Computed values

[DFT (r2SCAN)] AlB2-type yttrium diboride (#191): ε at σ_max in tension = 28 %, ideal tensile strength along the c axis = 37.6 GPa